Calculated properties

CuGa3As2Te2 [#115] by Boltzmann equation in r2SCAN+rVV10 -> share of the lattice thermal conductivity that is tunnelling between modes at 300 K by the Boltzmann equation in r2SCAN 0.48 %, ratio of the best direction's lattice thermal conductivity to the worst's at 300 K by the Boltzmann equation in r2SCAN 1.58, lattice thermal conductivity in its worst direction at 300 K by the Boltzmann equation in r2SCAN 9.88 W/(m K), mean width of the phonons, as a share of their frequency, at 300 K by the Boltzmann equation in r2SCAN 0.69 %, mean lattice thermal conductivity in r2SCAN with dispersion forces at 300 K 13.7 W/(m K)
Li2CuVSe2S2 [Pmm2] by Boltzmann equation in r2SCAN -> share of the lattice thermal conductivity that is tunnelling between modes at 300 K by the Boltzmann equation in r2SCAN 2.17 %, ratio of the lattice thermal conductivity in r2SCAN at 300 K in the best direction to that in the worst 4.6, lattice thermal conductivity in r2SCAN at 300 K in the worst direction 1.91 W/(m K), mean width of the phonons, as a share of their frequency, in r2SCAN at 300 K 2.6 %, mean lattice thermal conductivity at 300 K by the Boltzmann equation in r2SCAN 4.29 W/(m K)
Mg3BN3 [P4/mmm] by Boltzmann equation in r2SCAN -> share of the lattice thermal conductivity that is tunnelling between modes at 300 K by the Boltzmann equation in r2SCAN 3.35 %, ratio of the best direction's lattice thermal conductivity to the worst's at 300 K by the Boltzmann equation in r2SCAN 1.66, lattice thermal conductivity in its worst direction at 300 K by the Boltzmann equation in r2SCAN 10.49 W/(m K), mean width of the phonons, as a share of their frequency, at 300 K by the Boltzmann equation in r2SCAN 2.07 %, mean lattice thermal conductivity at 300 K by the Boltzmann equation in r2SCAN 15.10 W/(m K)
Cd3Sb2O8 [#12] by Boltzmann equation in r2SCAN -> share of the lattice thermal conductivity that is tunnelling between modes at 300 K by the Boltzmann equation in r2SCAN 4.89 %, ratio of the best direction's lattice thermal conductivity to the worst's at 300 K by the Boltzmann equation in r2SCAN 1.78, lattice thermal conductivity in its worst direction at 300 K by the Boltzmann equation in r2SCAN 4.59 W/(m K), mean width of the phonons, as a share of their frequency, in r2SCAN at 300 K 1.9 %, mean lattice thermal conductivity in r2SCAN at 300 K 6.57 W/(m K)